Calculations on cubic perovskite potassium trifluoromagnesate ((001)-plane biaxial strain: +1%) with DFT (PBEsol) (remark: without LO-TO splitting) yield a highest-frequency Γ mode without LO–TO splitting of 484 1/cm. As measured, unstrained KMgF3 (cubic perovskite, Pm-3m) has a highest zone-centre phonon of 498 cm⁻¹ (highest of three infrared-active f1u modes, infrared absorption). Calculations on CuIn₃S₃Te₂ (P6̄2m) with PET-OMAD-S (machine-learned potential) (remark: without LO-TO splitting) yield a highest-frequency Γ mode without LO–TO splitting of 369 1/cm.